Simulation summary

compound & symmetry & case & method & remark & formation energy [eV] \\
\hline
Tl$_2$PdBr$_4$ & P4/mmm & neutral Br-on-Tl antisite defect (Br$_\text{Tl}$), 28-atom cell, μ$_i$ = μ$_i$(pure element) & r2SCAN & - & 3.21 \\
BaSrPdAl & R3m & neutral Pd vacancy, 28-atom cell, from the pure elements & HSE06 & doubtful: it includes the strain energy of another functional's geometry & 2.42 \\
In$_3$AsSb$_2$ & Cm & neutral In-on-As antisite defect (In$_\text{As}$) (5-fold site), 24-atom cell, μ$_i$ = μ$_i$(pure element) & PBEsol & - & 0.21 \\
TiMoS$_2$Se$_2$ & P3m1 & neutral vacant Mo site (Va$_\text{Mo}$), 24-atom cell, μ$_i$ = μ$_i$(pure element) & LDA & doubtful: it includes the strain energy of another functional's geometry & 5.46 \\
PtPdCu$_6$ & P4/mmm & neutral vacant Pt site (Va$_\text{Pt}$), 32-atom cell, μ$_i$ = μ$_i$(pure element) & r2SCAN+SOC & doubtful: it includes the strain energy of another functional's geometry & 1.92 \\
PdAl$_3$ & Pnma & neutral vacant Al site (Va$_\text{Al}$) (site 2 of 2), 32-atom simulation cell, Pd-rich chemical potentials & r2SCAN & doubtful & 0.72 \\
CdAt$_2$ & - & neutral At-on-Cd antisite defect (At$_\text{Cd}$) in a sheet, 36-atom simulation cell, At-rich chemical potentials & r2SCAN & - & 0.46 \\
Hf$_4$InTe$_8$ & R-3m & neutral vacant Hf site (Va$_\text{Hf}$) (site 2 of 2), 26-atom cell, μ$_i$ = μ$_i$(pure element) & HSE06 & doubtful: it includes the strain energy of another functional's geometry & 4.42 \\
AgGaGeSe$_4$ & I-4 & neutral vacant Ag site (Va$_\text{Ag}$), 56-atom cell, μ$_i$ = μ$_i$(pure element) & HSE06 & doubtful: it includes the strain energy of another functional's geometry & 1.76 \\
Mg3RhZn8 & Cm & neutral Zn vacancy (site 2 of 4), 36-atom cell, from the pure elements & PBEsol & - & 0.73 \\
Cd$_7$Se$_6$Te & R3m & neutral vacant Cd site (Va$_\text{Cd}$) (site 5 of 7), 42-atom cell, μ$_i$ = μ$_i$(pure element) & PET-OMat-S+D3(BJ) (machine-learned potential) & - & 3.03 \\
CaSb$_2$F$_{12}$ & C2 & neutral interstitial O (O$_\text{i}$), 45-atom cell, μ$_i$ = μ$_i$(pure element) & SevenNet-0+D3(BJ) (machine-learned potential) & - & 2.43 \\
LaNiSiN & P4/nmm & neutral La vacancy, 32-atom cell, from the pure elements & rMS-RPBEl & doubtful: it includes the strain energy of another functional's geometry & 4.56 \\
Hf$_4$SnC$_2$Bi & P-6m2 & neutral Bi-on-Sn antisite defect (Bi$_\text{Sn}$), 32-atom cell, μ$_i$ = μ$_i$(pure element) & PBEsol & - & 0.68 \\
Nb$_4$NiAs & P4/mcc & neutral As-on-Ni antisite defect (As$_\text{Ni}$), 24-atom cell, μ$_i$ = μ$_i$(pure element) & PET-OMat-S (machine-learned potential) & - & -0.96 \\
orthorhombic Ga2Se3 & Imm2 & neutral Se interstitial, 45-atom cell, Se-rich & r2SCAN+D3(BJ)-ATM & doubtful: it includes the strain energy of another functional's geometry & 1.49 \\
Ir$_2$HgO$_6$ & P-31m & neutral O self-interstitial (O$_\text{i}$), 27-atom cell, μ$_i$ = μ$_i$(pure element) & PBEsol & doubtful & 1.25 \\
WRu$_2$Ni & P4/mmm & neutral vacant Ni site (Va$_\text{Ni}$), 32-atom cell, μ$_i$ = μ$_i$(pure element) & PBEsol & - & 3.22 \\
Sr$_4$SbP$_2$ & I-42d & neutral interstitial Xe (Xe$_\text{i}$), 28-atom cell, μ$_i$ = μ$_i$(pure element) & HSE06 & doubtful: it includes the strain energy of another functional's geometry & 0.01 \\
Ba$_2$Zn$_4$Ga$_3$Ge & C222 & neutral vacant Ga site (Va$_\text{Ga}$) (5-fold site), 30-atom cell, μ$_i$ = μ$_i$(pure element) & PBEsol & - & 1.63 \\
In$_2$Ga$_4$P$_3$Sb$_3$ & P3m1 & neutral Ga-on-P antisite defect (Ga$_\text{P}$) (next to 3 Ga and 1 In), 48-atom cell, μ$_i$ = μ$_i$(pure element) & AM05 & doubtful: it includes the strain energy of another functional's geometry & 1.24 \\
CaMg$_2$Au$_2$ & P4/mmm & neutral Ca-on-Au antisite defect (Ca$_\text{Au}$), 30-atom cell, μ$_i$ = μ$_i$(pure element) & PET-OMat-S (machine-learned potential) & - & 1.93 \\
cubic Laves phase PuRh$_2$ & - & neutral vacant Rh site (Va$_\text{Rh}$), 24-atom simulation cell, Pu-rich chemical potentials & PET-OMat-S (machine-learned potential) & - & 0.68 \\
CdHg$_2$STe$_2$ & C2 & neutral Cd-on-S antisite defect (Cd$_\text{S}$), 24-atom cell, μ$_i$ = μ$_i$(pure element) & r2SCAN & - & 1.54 \\